Compound; Space group; Case; observed; Method; Result
trigonal ScPd2Zn2; P-3m1, trigonal; -; -; r²SCAN; "density 7.423 g/cm³; mean distance to the nearest neighbour 2.527 Å; lattice constant a 4.444 Å; lattice constant c 5.083 Å; mean distance from the Zn site to its 11 nearest neighbours 2.875 Å"
cubic CuHf3N4; Pm-3m, cubic; -; -; GGA-PBEsol; "density 12.33 g/cm³; mean distance to the nearest neighbour 2.226 Å; lattice constant a 4.452 Å; mean distance from the Cu site to its 6 nearest neighbours 2.226 Å"
orthorhombic VZr2CN2; Imm2, orthorhombic; -; -; r²SCAN; "density 6.686 g/cm³; mean distance to the nearest neighbour 2.183 Å; lattice constant a 3.169 Å; lattice constant b 4.520 Å; lattice constant c 9.482 Å; mean distance from the V site to its 6 nearest neighbours 2.219 Å"
tetragonal NiAl4Si; P4/mmm, tetragonal; -; -; r²SCAN; "density 3.318 g/cm³; mean distance to the nearest neighbour 2.453 Å; lattice constant a 4.037 Å; lattice constant c 5.978 Å; mean distance from the Ni site to its 8 nearest neighbours 2.423 Å"
orthorhombic MoGa; Cmcm, orthorhombic; -; -; r²SCAN; "density 9.160 g/cm³; mean distance to the nearest neighbour 2.583 Å; lattice constant a 2.733 Å; lattice constant b 10.04 Å; lattice constant c 4.378 Å; mean distance from the Mo site to its 11 nearest neighbours 2.798 Å"
rhombohedral CaCu4P2; R-3m, rhombohedral; -; -; r²SCAN; "density 5.744 g/cm³; mean distance to the nearest neighbour 2.423 Å; lattice constant a 3.993 Å; lattice constant c 22.37 Å; mean distance from the Ca site to its 14 nearest neighbours 3.099 Å"
triclinic Na2HgBr2I2; P1, triclinic; -; -; HSE; "density 3.739 g/cm³; mean distance to the nearest neighbour 2.760 Å; lattice constant a 6.499 Å; lattice constant b 6.568 Å; lattice constant c 8.124 Å; mean distance from the Na site to its 4 nearest neighbours 2.980 Å"
orthorhombic Cs3RbNi2O4; Amm2, orthorhombic; -; -; HSE; "density 4.239 g/cm³; mean distance to the nearest neighbour 2.212 Å; lattice constant a 6.207 Å; lattice constant b 6.216 Å; lattice constant c 13.51 Å; mean distance from Cs to its 5 nearest neighbours 3.107 Å"
fluorite cerium(IV) oxide; -; biaxial ε∥ = -0.8%, (001) plane; unstrained CeO2 (fluorite, Fm-3m): density 7.216 g/cm³ (299 K, X-ray density); GGA-PBEsol; "density 7.322 g/cm³; mean distance to the nearest neighbour 2.332 Å; shortest distance from O to its first shell of neighbours 2.332 Å; longest distance from O to its first shell of neighbours 2.332 Å; strain normal to the (001) plane 0.505 %"
orthorhombic NaBiSn2O6; Imm2, orthorhombic; -; -; r²SCAN; "density 7.354 g/cm³; mean distance to the nearest neighbour 2.105 Å; lattice constant a 5.680 Å; lattice constant b 7.858 Å; lattice constant c 5.720 Å; mean distance from the Sn site to its 6 nearest neighbours 2.064 Å"
rhombohedral CuIn2; R-3m, rhombohedral; -; -; GGA-PBEsol; "density 7.890 g/cm³; mean distance to the nearest neighbour 2.706 Å; lattice constant a 3.340 Å; lattice constant c 19.16 Å; mean distance from the Cu site to its 12 nearest neighbours 3.023 Å"
triclinic CuAgAl2C2O2Cl8; P1, triclinic; -; -; r2SCAN+D3(BJ); "density 2.479 g/cm³; mean distance to the nearest neighbour 1.863 Å; lattice constant a 6.880 Å; lattice constant b 6.977 Å; lattice constant c 8.520 Å; mean distance from Cu to its nearest neighbour 1.808 Å"
orthorhombic diphosphorus trisulfide (P2S3); Pnma, orthorhombic; -; -; r2SCAN+D3(BJ); "density 2.572 g/cm³; mean distance to the nearest neighbour 2.140 Å; lattice constant a 10.90 Å; lattice constant b 3.333 Å; lattice constant c 11.24 Å; mean distance from the P site to its first shell of neighbours 2.309 Å"
orthorhombic Ta4SiCN2; Pmm2, orthorhombic; -; -; GGA-PBEsol; "density 13.42 g/cm³; mean distance to the nearest neighbour 2.269 Å; lattice constant a 2.950 Å; lattice constant b 6.157 Å; lattice constant c 5.395 Å; mean distance from the Ta site to its 6 nearest neighbours 2.336 Å"
TaMo2; Fd-3m; -; -; r²SCAN; "density 12.19 g/cm³; mean distance to the nearest neighbour 2.769 Å; lattice constant a 7.407 Å; mean distance from the Mo site to its 6 nearest neighbours 2.619 Å"
Ge2S2SeTe; P3m1; -; -; rVV10; "density 4.906 g/cm³; mean distance to the nearest neighbour 2.619 Å; lattice constant a 3.572 Å; lattice constant c 12.74 Å; mean distance from the Ge site to its 6 nearest neighbours 2.690 Å"
monoclinic Cs2CaCd2Te4; C2/m, monoclinic; -; -; r²SCAN; "density 4.947 g/cm³; mean distance to the nearest neighbour 3.100 Å; lattice constant a 17.53 Å; lattice constant b 4.656 Å; lattice constant c 9.014 Å; β of the conventional cell 108.2 °"
tetragonal Co5Al4Si; P4/mmm, tetragonal; -; -; GGA-PBEsol; "density 6.454 g/cm³; mean distance to the nearest neighbour 2.413 Å; lattice constant a 2.802 Å; lattice constant c 14.12 Å; mean distance from the Co site to its first shell of neighbours 2.514 Å"
rhombohedral CsFeF6; R-3m, rhombohedral; -; -; HSE; "density 3.423 g/cm³; mean distance to the nearest neighbour 1.925 Å; lattice constant a 7.971 Å; lattice constant c 8.007 Å; mean distance from the Fe site to its 6 nearest neighbours 1.743 Å"
tetragonal ZnCdSn2Sb4; I-4, tetragonal; -; -; r²SCAN; "density 5.636 g/cm³; mean distance to the nearest neighbour 2.723 Å; lattice constant a 6.431 Å; lattice constant c 12.86 Å; mean distance from the Zn site to its 4 nearest neighbours 2.659 Å"
tetragonal CuNi2Si; P4/mmm, tetragonal; -; -; r²SCAN; "density 8.076 g/cm³; mean distance to the nearest neighbour 2.456 Å; lattice constant a 3.567 Å; lattice constant c 3.378 Å; mean distance from the Cu site to its 12 nearest neighbours 2.478 Å"
rhombohedral Hf2B; R3m, rhombohedral; -; -; r²SCAN; "density 12.51 g/cm³; mean distance to the nearest neighbour 2.471 Å; lattice constant a 3.169 Å; lattice constant c 33.68 Å; mean distance from the Hf site to its first shell of neighbours 2.943 Å"
tetragonal Zr4MgSn; I422, tetragonal; -; -; r²SCAN; "density 6.193 g/cm³; mean distance to the nearest neighbour 2.867 Å; lattice constant a 6.965 Å; lattice constant c 5.615 Å; mean distance from the Mg site to its 10 nearest neighbours 2.970 Å"
monoclinic Au3AlRh2S6; C2/m, monoclinic; -; -; r²SCAN; "density 7.395 g/cm³; mean distance to the nearest neighbour 2.317 Å; lattice constant a 6.119 Å; lattice constant b 10.61 Å; lattice constant c 7.332 Å; β of the conventional cell 106.4 °"